Calculated properties

Compound	Symmetry	System	measured	Theory	Remark	Result
C	Fmmm	N substituting for C, 1 in 64	-	DFT (r2SCAN)	-	calculated ε(lowest unoccupied) − ε(highest occupied) 0.000 eV
CaCdBr4	P2/m	sheet, 3 layers	-	PET-OMat-S+D3(BJ) (machine-learned potential)	-	cleavage energy 0.2 J m-2
TiSiC2	P3m1	-	-	PET-OMat-S (machine-learned potential)	-	bulk modulus K 175 GPa
Pd3Sb2Se2	C2/m	-	-	DFT (r2SCAN)	doubtful: it includes the strain energy of another functional's geometry	heat of formation -0.4 eV/atom
Cd₄GeSiO₈	P3m1	fluorine-on-oxygen substitution (site 3 of 4), 6.25% F	-	DFT (PBEsol)	-	lattice constant a 6.446 Å; c-axis lattice parameter 5.367 Å; average distance from the dopant site to its nearest neighbor 1.667 Å; ΔV_atom/V_atom 2.483 %
Si₂CGe	Cm	under +2% of biaxial strain in the (10-10) plane (on the ordered crystal's own axes)	-	DFT (PBE)	-	density of states within about 0.4 eV of the Fermi energy 0.234 states/eV per atom
NbWC₂	P6̄m2	neutral tungsten-on-niobium antisite, 32-atom cell	-	DFT (r2SCAN)	-	density of states within about 0.4 eV of the Fermi energy 0.350 states/eV per atom
SnGe₃	Pmn2₁	(100) slab, 6.3 Å film, hydrogen-capped	-	DFT (PBE)	-	calculated minimum direct band gap 1.762 eV
Na₂AuSn	F4̄3m	neutral gold-on-sodium antisite (next to 4 Na and 4 Sn), 32-atom cell	-	DFT (r2SCAN)	-	density of states within about 0.4 eV of the Fermi energy 0.303 states/eV per atom
VO₂(R)	-	(100) slab, 13.7 Å film	-	DFT (PBE)	-	mean NN distance 1.860 Å; separation of the film's two opposite outermost atomic planes 13.42 Å; min. internuclear distance 1.744 Å
orthorhombic GeS	-	-	band gap = 1.65 eV	optB86b-vdW	-	calculated band gap 1.1 eV
Zn₅S₃Se₂	R3m	(112̄0) slab, 5.8 Å film	-	PET-OMat-S (machine-learned potential)	-	γ_surf 0.4 J m-2